Compound, Case, Method, Remark, Vacuum work function [eV]
WReS3Te, atomically thin sheet, WC, doubtful, 4.23
vanadium diselenide (VSe2), atomically thin sheet, PW91, doubtful, 5.19
ZrTiTe4, "sheet, +1.5% biaxial strain in its plane", PBE, -, 4.85
TaVSe2S2, "sheet, on the lattice of TaSnSe2S2", PBEsol, doubtful, 5.33
TaWMoS6, sheet, r2SCAN, -, 5.89
NbOS, "atomically thin sheet, +2.4% biaxial strain in its plane", r2SCAN, doubtful, 6.18
CuSnO2, sheet, r2SCAN+D3(BJ), doubtful, 4.87
ZrSnTe4, sheet, revPBE, -, 5.18
MoReSe3S, "atomically thin sheet, +2.4% uniaxial strain along a shortest lattice vector", LDA, -, 4.45
HfSTe, "sheet, +2% biaxial strain in its plane", LDA, doubtful, 4.88
nickel(II) oxide (NiO), atomically thin sheet, LDA, -, 5.20
Sc2C2IBr, sheet, PBE, doubtful, 4.81